| formula | symmetry | case | method | remark | result |
|---|---|---|---|---|---|
| cubic CdSe | F-43m | fully relaxed (111)[1-10] shear deformation | DFT (PBEsol) | - | true stress in shear at 21% strain 1.82 GPa; true stress in shear at 24.5% strain 1.97 GPa; true stress in shear at 28% strain 2.08 GPa; true stress in shear at 31.5% strain 2.15 GPa; true stress in shear at 35% strain 2.13 GPa; true stress in shear at 38.5% strain 1.97 GPa |
| cubic CuZn | Pm-3m | fully relaxed (110)[1-11] shear deformation | DFT (PBEsol) | so low a stress is rough, and there may be a later peak | true stress in shear at 1.4% strain 0.11 GPa; true stress in shear at 2.4% strain 0.26 GPa; true stress in shear at 3% strain 0.34 GPa; true stress in shear at 3.5% strain 0.41 GPa; true stress in shear at 4.4% strain 0.47 GPa; true stress in shear at 4.9% strain 0.48 GPa |
| cubic GaN | F-43m | fully relaxed (111)[11-2] shear deformation | DFT (PBEsol) | - | true stress in shear at 1.4% strain 1.04 GPa; true stress in shear at 3.5% strain 2.49 GPa; true stress in shear at 7% strain 4.64 GPa; true stress in shear at 10.5% strain 6.44 GPa; true stress in shear at 14% strain 7.95 GPa; true stress in shear at 17.5% strain 9.23 GPa |
| cubic CoSi2 | Fm-3m | cubic fluorite, shear plane (110), shear direction [001], all other σ_ij = 0 | DFT (PBEsol) | - | true stress in shear at 1.4% strain 1.34 GPa; true stress in shear at 3.5% strain 3.28 GPa; true stress in shear at 7% strain 6.00 GPa; true stress in shear at 10.5% strain 7.86 GPa |